Compound, Case, Method, Remark, Result
bare (111)-oriented aluminum surface, "ordered monolayer of the phosphonic acid C6H6F9O3P (R-PO(OH)2 → RPO3H* + ½ H2, R = 1H,1H,2H,2H-perfluorohexyl), 1-molecule cell, 2.42 molecules/nm²", optB88-vdW on rev-vdW-DF2 geometries, this kind of calculation missed its lab check; such changes were mostly too negative; noisy by about 0.05 eV; a thicker slab binds a little more weakly, change in work function on coating -0.67 eV
adsorbate-free GaN(10-10), "ordered monolayer of the thiol C6H6S (R-SH → RS* + H*, R = phenyl, H* on a surface anion), 2-molecule cell, 2.43 molecules/nm²", optB88-vdW on rev-vdW-DF2 geometries, this kind of calculation missed its lab check; such changes were mostly too negative, "change in work function on coating (the step in the vacuum level, with no band bending) -0.67 eV"
bare (111)-oriented rhodium surface, "ordered monolayer of the phosphonic acid C4H11O3P (R-PO(OH)2 → RPO3* + H2, R = butyl), 2-molecule cell, 4.6 molecules/nm²", rev-vdW-DF2, this kind of calculation missed its lab check; such changes were mostly too negative, change in work function on coating -1.18 eV